* In2Se3(10-10) with a Pd2B(110) overlayer: r²SCAN+rVV10 (remark: this method failed a lab check: work of separation) work per unit area to separate the interface into two free surfaces 1.25 J/m²
* BaCO3(101) with a fcc Co(100) overlayer: r²SCAN+rVV10 (remark: this method failed a lab check: work of separation) work per unit area to separate the interface into two free surfaces 0.596 J/m²
* GeSb2Te4(0001) with a monoclinic BiVO4(010) overlayer: r²SCAN+rVV10 work per unit area to separate the interface into two free surfaces 0.327 J/m², shortest interatomic distance across the interface 3.10 angstrom, interface dipole (ID) 0.449 eV
* Pm-3m ThTe(110) on R-3m RbSmO2(10-14): r²SCAN+rVV10 (remark: this method failed a lab check: work of separation) work per unit area to separate the interface into two free surfaces 1.00 J/m²
* Ni3Sn4(20-1) with a Pt(110) overlayer, coincidence cell 2: r²SCAN+rVV10 work per unit area to separate the interface into two free surfaces 3.62 J/m², shortest interatomic distance across the interface 2.55 angstrom, contact potential difference Φ(Pt) − Φ(Ni3Sn4) 1.02 eV
* GaSe(0001) [P63/mmc] with a hexagonal GaN(0001)A overlayer: r²SCAN+rVV10 work per unit area to separate the interface into two free surfaces 0.417 J/m², shortest interatomic distance across the interface 1.83 angstrom, interface dipole (ID) -0.255 eV
* BL Bi2SeS2: r²SCAN+rVV10 (remark: this method failed a lab check: work of separation) energy per unit area required to separate the layers 0.272 J/m²
* Ca3SnO(110) with a LuN(100) overlayer, coincidence cell 2: r²SCAN+rVV10 work per unit area to separate the interface into two free surfaces 0.661 J/m², shortest interatomic distance across the interface 2.49 angstrom, interface dipole (ID) 0.329 eV